First-principles data

Q: What does r2SCAN+rVV10 give for Rb2ZrSe3 [#63]?
A: The calculated least direct gap is 1.59 eV.

Q: What does r2SCAN give for Sm2Bi2Ti3O12 [#139] (remark: 4f levels left out)?
A: The calculated least direct gap is 2.84 eV, the calculated band gap with spin-orbit coupling is 2.52 eV and the calculated least direct gap with spin-orbit coupling is 2.82 eV.

Task: estimate the HSE06 result for C15H12Cl2N2O2 [#2].
Answer: calculated least direct gap 3.47 eV and calculated band gap with spin-orbit coupling 3.47 eV

Task: estimate the HSE06 result for C16H18Cu3N2O18P4 [#2].
Answer: calculated least direct gap 4.05 eV

Q: What does GW (G0W0@r2SCAN) give for orthorhombic Y2TiO5?
A: The calculated least direct gap is 5.96 eV, the quasiparticle weight at valence top is 0.76, the quasiparticle weight at conduction bottom is 0.75, the calculated band gap with spin-orbit coupling is 5.78 eV and the calculated least direct gap with spin-orbit coupling is 5.96 eV.

Task: estimate the HSE06 result for Li5PaS5 [#12].
Answer: calculated least direct gap 3.03 eV, calculated band gap with spin-orbit coupling 2.82 eV and calculated least direct gap with spin-orbit coupling 2.83 eV

Q: What does HSE06 give for LiEu2IrO6 [P21/c]?
A: The calculated least direct gap is 0.93 eV.

Q: What does GW (G0W0@HSE06) give for Hg2CdSeS2 [#36]?
A: The calculated least direct gap is 1.09 eV, the quasiparticle weight at valence top is 0.75, the quasiparticle weight at conduction bottom is 0.79, the calculated band gap with spin-orbit coupling is 1.06 eV and the calculated least direct gap with spin-orbit coupling is 1.06 eV.

Q: What does HSE06 give for HgVO3 [#2]?
A: The calculated least direct gap is 3.04 eV, the calculated band gap with spin-orbit coupling is 2.76 eV and the calculated least direct gap with spin-orbit coupling is 3.03 eV.

Task: estimate the r2SCAN+rVV10 result for V3O7(OH) [#11].
Answer: calculated least direct gap 2.40 eV

Q: What does HSE06 give for Ba2CeUAs4 [#10]?
A: The calculated least direct gap is 0.65 eV.

Q: What does HSE06 give for CsTlMnBr4 [#11]?
A: The calculated least direct gap is 4.46 eV and the calculated band gap with spin-orbit coupling is 3.97 eV.

Task: estimate the HSE06 result for CdAl4As4S [#160].
Answer: calculated least direct gap 2.38 eV and calculated band gap with spin-orbit coupling 2.17 eV

Q: What does HSE06 give for HfTiGe2O8 [#119]?
A: The calculated least direct gap is 4.70 eV, the calculated band gap with spin-orbit coupling is 4.50 eV and the calculated least direct gap with spin-orbit coupling is 4.70 eV.

Q: What does r2SCAN+U give for CdNpF6 [Fm-3m]?
A: The calculated least direct gap is 2.84 eV and the calculated band gap with spin-orbit coupling is 2.67 eV.

Task: estimate the HSE06 result for Ag3Sc3TiTe8 [#166].
Answer: calculated least direct gap 0.56 eV and calculated band gap with spin-orbit coupling 0.00 eV